Task: estimate the r2SCAN result for Na3La9O3(BO3)8 in P-62m (at 600 K).
Answer: κL along a 1.5 W/(m K), phonon thermal conductivity along b 1.5 W/(m K) and κ_lat (c axis) 1.3 W/(m K)